DFT results

A Si dangling bond (backed by two Si and one Ge, a centre of the Pb family) with added Cl near the interface of SiO2 layer on Si0.75Ge0.25(001) strained to match silicon in-plane (Si0.75Ge0.25 side of interface 1, d = 0.9 Å) was studied in HSE06 (remark: one site in one model; shallow levels aren't counted; a lower structure may be missing), where its defect charge q stable over the whole Si0.75Ge0.25 bandgap equals 0.00 e.